## gas-phase reaction SnCl3(NHiPr) → SnCl3 + NHiPr
PBE0-D3(BJ) results
remark: not checked against measurements
ΔH_diss(298 K) of the bond: 264.3 kJ/mol
reaction entropy change at 298 K, 1 bar: 194 J/(mol K)

## gas-phase reaction SeMe(hmds) → SeMe + hmds, hmds: bis(trimethylsilyl)amido
CCSD(T)//PBE0-D3(BJ) results
remark: not checked against measurements
ΔH_diss(298 K) of the bond: 266.6 kJ/mol

## gas-phase reaction InH2F → InHF + H
ωB97M(2)//PBE0-D3(BJ) results
remark: not checked against measurements
ΔH_diss(298 K) of the bond: 290.1 kJ/mol

## gas-phase reaction NiCl2 → NiCl + Cl
ωB97M-V//PBE0-D3(BJ) results
ΔH_diss(298 K) of the bond: 360.4 kJ/mol
ΔG_rxn at 298 K and 1 bar: 324 kJ/mol
ΔG_rxn at 500 K and 1 bar: 297 kJ/mol
ΔG_rxn at 700 K and 1 bar: 271 kJ/mol

## gas-phase reaction MnCp(CO)2(PEt3) → MnCp(CO)2 + PEt3
ωB97M(2)//PBE0-D3(BJ) results
remark: this method missed its lab check; far from the other functionals; a ground state's spin is unsure
ΔH_diss(298 K) of the bond: 334.3 kJ/mol

## gas-phase reaction TeCl(NHMe) → TeCl + NHMe
ωB97M(2)//PBE0-D3(BJ) results
remark: not checked against measurements; spin-orbit coupling is treated only roughly
ΔH_diss(298 K) of the bond: 222.9 kJ/mol

## the gas-phase reaction AgCl(SMe2) → AgCl + Me2S
ωB97M(2)//PBE0-D3(BJ) results
remark: not checked against measurements
ΔH_diss(298 K) of the bond: 132.9 kJ/mol

## gas-phase reaction Sc(iPr)Cl2 → ScCl2 + iPr
PBE0-D3(BJ) results
remark: not checked against measurements
ΔH_diss(298 K) of the bond: 250.9 kJ/mol
reaction entropy change at 298 K, 1 bar: 171 J/(mol K)

## gas-phase reaction Fe(C6H6)(C4H6) → Fe(C6H6) + butadiene, C4H6: butadiene
r2SCAN-D4//PBE0-D3(BJ) results
remark: not checked against measurements; the functionals disagree widely
ΔH_diss(298 K) of the bond: 265.8 kJ/mol

## gas-phase reaction TaCl3(NH2)2 → TaCl2(NH2)2 + Cl
r2SCAN-D4//PBE0-D3(BJ) results
ΔH_diss(298 K) of the bond: 403.1 kJ/mol

## gas-phase reaction AlMe2(OAc) → AlMe2 + OAc
r2SCAN-D4//PBE0-D3(BJ) results
remark: not checked against measurements
ΔH_diss(298 K) of the bond: 546.1 kJ/mol

## gas-phase reaction Si2Cl6 → SiCl3 + SiCl3
ωB97M(2)//PBE0-D3(BJ) results
ΔH_diss(298 K) of the bond: 325.5 kJ/mol

## gas-phase reaction TaCl4(OH) → TaCl4 + OH
ωB97M-V//PBE0-D3(BJ) results
remark: not checked against measurements
ΔH_diss(298 K) of the bond: 411.7 kJ/mol
ΔG_rxn at 298 K and 1 bar: 365 kJ/mol
ΔG_rxn at 500 K and 1 bar: 335 kJ/mol
ΔG_rxn at 700 K and 1 bar: 305 kJ/mol

## gas-phase reaction Rh(allyl)(chd) → Rh(allyl) + chd, chd: 1,3-cyclohexadiene
ωB97M-V//PBE0-D3(BJ) in PySCF results
remark: not checked against measurements
ΔH_diss(298 K) of the bond: 229.5 kJ/mol

## the gas-phase reaction BH2(NHtBu) → BH2 + NHtBu
CCSD(T)//PBE0-D3(BJ) results
remark: not checked against measurements
ΔH_diss(298 K) of the bond: 568.4 kJ/mol

## gas-phase reaction ZnCl2(NH2Me) → ZnCl2 + MeNH2
PBE0-D3(BJ) results
remark: not checked against measurements
ΔH_diss(298 K) of the bond: 95.4 kJ/mol
reaction entropy change at 298 K, 1 bar: 122 J/(mol K)

## gas-phase reaction ZnCl2(CO) → ZnCl2 + CO
ωB97M(2)//PBE0-D3(BJ) results
remark: not checked against measurements
ΔH_diss(298 K) of the bond: 15.3 kJ/mol

## the gas-phase reaction MoCl6 → MoCl5 + Cl
PBE0-D3(BJ) results
ΔH_diss(298 K) of the bond: 128.3 kJ/mol
reaction entropy change at 298 K, 1 bar: 155 J/(mol K)

## gas-phase reaction Ti(SiH3)Cl3 → TiCl3 + SiH3
CCSD(T)//PBE0-D3(BJ) results
remark: not checked against measurements
ΔH_diss(298 K) of the bond: 173.6 kJ/mol

## gas-phase reaction AuMe3(vtms) → AuMe3 + SiMe3(vinyl), vtms: vinyltrimethylsilane
r2SCAN-D4//PBE0-D3(BJ) results
remark: this method missed its lab check
ΔH_diss(298 K) of the bond: 88.4 kJ/mol

## gas-phase reaction GeCl3(iPr-amd) → GeCl3 + iPr-amd, iPr-amd: N,N'-diisopropylacetamidinato
ωB97M(2)//PBE0-D3(BJ) results
remark: not checked against measurements
ΔH_diss(298 K) of the bond: 335.5 kJ/mol

## the gas-phase reaction MoF5(SH) → MoF5 + SH
r2SCAN-D4//PBE0-D3(BJ) results
remark: not checked against measurements
ΔH_diss(298 K) of the bond: 168.2 kJ/mol

## gas-phase reaction Zr(NH2)(OMe)3 → Zr(NH2)(OMe)2 + OMe
CCSD(T)//PBE0-D3(BJ) results
remark: not checked against measurements
ΔH_diss(298 K) of the bond: 471.6 kJ/mol

## gas-phase reaction RhCl2 → RhCl + Cl
r2SCAN-D4//PBE0-D3(BJ) results
remark: not checked against measurements; spin-orbit coupling is treated only roughly
ΔH_diss(298 K) of the bond: 339.3 kJ/mol